YCrIrO6 (P-31c, No. 163), for T = 300 K; r2SCAN+U; cutoff frequency for 50% of the phonon heat transport in 100 nm grains 80 cm^-1; cutoff frequency for 90% of the phonon heat transport in 100 nm grains 195 cm^-1
ScCrN2 (R-3m, No. 166), for T = 600 K; DFT-r2SCAN; cutoff frequency for 50% of the phonon heat transport in 100 nm grains 190 cm^-1; cutoff frequency for 90% of the phonon heat transport in 100 nm grains 395 cm^-1
YMn2O5 (Pbam), at 300 K; r2SCAN+U; cutoff frequency for 50% of the phonon heat transport in 100 nm grains 102 cm^-1; cutoff frequency for 90% of the phonon heat transport in 100 nm grains 255 cm^-1
CaZnSi2N4 (I-4, No. 82), for T = 300 K; DFT-r2SCAN; cutoff frequency for 50% of the phonon heat transport in 100 nm grains 95 cm^-1; cutoff frequency for 90% of the phonon heat transport in 100 nm grains 407 cm^-1
LaScS3 (Pnma, No. 62), for T = 300 K; DFT-r2SCAN; cutoff frequency for 50% of the phonon heat transport in 100 nm grains 59 cm^-1; cutoff frequency for 90% of the phonon heat transport in 100 nm grains 240 cm^-1
ZnInGaSe2S2 (C2, No. 5), for T = 300 K; DFT-r2SCAN; cutoff frequency for 50% of the phonon heat transport in 100 nm grains 48 cm^-1; cutoff frequency for 90% of the phonon heat transport in 100 nm grains 85 cm^-1
CaY2Si2S8 (Cc, No. 9), for T = 300 K; DFT-r2SCAN; cutoff frequency for 50% of the phonon heat transport in 100 nm grains 42 cm^-1; cutoff frequency for 90% of the phonon heat transport in 100 nm grains 149 cm^-1
GaAlO2 (R-3m), at 600 K; DFT-r2SCAN (remark: These force constants put the top of the spectrum at 736 cm⁻¹, where frozen waves give 822, so the fit is doubtful); cutoff frequency for 50% of the phonon heat transport in 100 nm grains 268 cm^-1; cutoff frequency for 90% of the phonon heat transport in 100 nm grains 515 cm^-1
Zn5SeS4 (I-4m2), at 300 K; DFT-r2SCAN; cutoff frequency for 50% of the phonon heat transport in 100 nm grains 67 cm^-1; cutoff frequency for 90% of the phonon heat transport in 100 nm grains 135 cm^-1
CaLu2O4 (Cmcm, No. 63), for T = 300 K; DFT-r2SCAN; cutoff frequency for 50% of the phonon heat transport in 100 nm grains 92 cm^-1; cutoff frequency for 90% of the phonon heat transport in 100 nm grains 233 cm^-1
K2Nd2IrO7 (R-3c, No. 167), for T = 300 K; DFT-r2SCAN; cutoff frequency for 50% of the phonon heat transport in 100 nm grains 53 cm^-1; cutoff frequency for 90% of the phonon heat transport in 100 nm grains 150 cm^-1
HgZnTe2 (Pna21), at 300 K; r2SCAN+rVV10; cutoff frequency for 50% of the phonon heat transport in 100 nm grains 35 cm^-1; cutoff frequency for 90% of the phonon heat transport in 100 nm grains 82 cm^-1
Sm2SiO4Se (Pbcm, No. 57), for T = 300 K; DFT-r2SCAN; cutoff frequency for 50% of the phonon heat transport in 100 nm grains 73 cm^-1; cutoff frequency for 90% of the phonon heat transport in 100 nm grains 316 cm^-1
VSe5 (Cmcm, No. 63), for T = 600 K; r2SCAN+rVV10; cutoff frequency for 50% of the phonon heat transport in 100 nm grains 58 cm^-1; cutoff frequency for 90% of the phonon heat transport in 100 nm grains 122 cm^-1
Ca2HoTaO6 (P21/c), at 600 K; DFT-r2SCAN; cutoff frequency for 50% of the phonon heat transport in 100 nm grains 69 cm^-1; cutoff frequency for 90% of the phonon heat transport in 100 nm grains 315 cm^-1
PtSiS (Pca21), at 600 K; DFT-r2SCAN; cutoff frequency for 50% of the phonon heat transport in 100 nm grains 85 cm^-1; cutoff frequency for 90% of the phonon heat transport in 100 nm grains 140 cm^-1
Ag2Ga2Te3S (C2, No. 5), for T = 300 K; r2SCAN+rVV10; cutoff frequency for 50% of the phonon heat transport in 100 nm grains 35 cm^-1; cutoff frequency for 90% of the phonon heat transport in 100 nm grains 90 cm^-1
Ag2MnGeS4 (I-4, No. 82), for T = 300 K; DFT-r2SCAN; cutoff frequency for 50% of the phonon heat transport in 100 nm grains 37 cm^-1; cutoff frequency for 90% of the phonon heat transport in 100 nm grains 138 cm^-1
LaOSe (Cmce, No. 64), for T = 600 K; DFT-r2SCAN; cutoff frequency for 50% of the phonon heat transport in 100 nm grains 67 cm^-1; cutoff frequency for 90% of the phonon heat transport in 100 nm grains 331 cm^-1
LuCuS2 (P3m1, No. 156), for T = 300 K; DFT-r2SCAN; cutoff frequency for 50% of the phonon heat transport in 100 nm grains 52 cm^-1; cutoff frequency for 90% of the phonon heat transport in 100 nm grains 99 cm^-1
BeBr2 (Ibam, No. 72), for T = 300 K; r2SCAN+rVV10; cutoff frequency for 50% of the phonon heat transport in 100 nm grains 89 cm^-1; cutoff frequency for 90% of the phonon heat transport in 100 nm grains 393 cm^-1
FeVAsO6 (P42nm), at 300 K; r2SCAN+U; cutoff frequency for 50% of the phonon heat transport in 100 nm grains 133 cm^-1; cutoff frequency for 90% of the phonon heat transport in 100 nm grains 296 cm^-1
Sr3(BO3)P (P63/mmc, No. 194), for T = 300 K; DFT-r2SCAN; cutoff frequency for 50% of the phonon heat transport in 100 nm grains 64 cm^-1; cutoff frequency for 90% of the phonon heat transport in 100 nm grains 195 cm^-1
Ba4Te3Se (Pmmm, No. 47), for T = 300 K; r2SCAN+rVV10; cutoff frequency for 50% of the phonon heat transport in 100 nm grains 52 cm^-1; cutoff frequency for 90% of the phonon heat transport in 100 nm grains 88 cm^-1
Pr3WO6Cl3 (P63/m), at 600 K; DFT-r2SCAN; cutoff frequency for 50% of the phonon heat transport in 100 nm grains 59 cm^-1; cutoff frequency for 90% of the phonon heat transport in 100 nm grains 372 cm^-1
orthorhombic NaMnO2, for T = 600 K; r2SCAN+U; cutoff frequency for 50% of the phonon heat transport in 100 nm grains 180 cm^-1; cutoff frequency for 90% of the phonon heat transport in 100 nm grains 517 cm^-1
defect chalcopyrite CdIn2Te4, for T = 300 K; r2SCAN+rVV10; cutoff frequency for 50% of the phonon heat transport in 100 nm grains 31 cm^-1; cutoff frequency for 90% of the phonon heat transport in 100 nm grains 55 cm^-1
Sr2Ni2ZrS5 (C2/m, No. 12), for T = 300 K; DFT-r2SCAN; cutoff frequency for 50% of the phonon heat transport in 100 nm grains 61 cm^-1; cutoff frequency for 90% of the phonon heat transport in 100 nm grains 124 cm^-1
CuZnRhO4 (Imma, No. 74), for T = 300 K; DFT-r2SCAN; cutoff frequency for 50% of the phonon heat transport in 100 nm grains 92 cm^-1; cutoff frequency for 90% of the phonon heat transport in 100 nm grains 221 cm^-1
BiZrO4 (P-1, No. 2), for T = 600 K; DFT-r2SCAN; cutoff frequency for 50% of the phonon heat transport in 100 nm grains 52 cm^-1; cutoff frequency for 90% of the phonon heat transport in 100 nm grains 313 cm^-1
ν-DyBO3 (P-1, No. 2), for T = 600 K; DFT-r2SCAN; cutoff frequency for 50% of the phonon heat transport in 100 nm grains 66 cm^-1; cutoff frequency for 90% of the phonon heat transport in 100 nm grains 273 cm^-1
CsMnP (P4/nmm, No. 129), for T = 300 K; r2SCAN+rVV10; cutoff frequency for 50% of the phonon heat transport in 100 nm grains 52 cm^-1; cutoff frequency for 90% of the phonon heat transport in 100 nm grains 167 cm^-1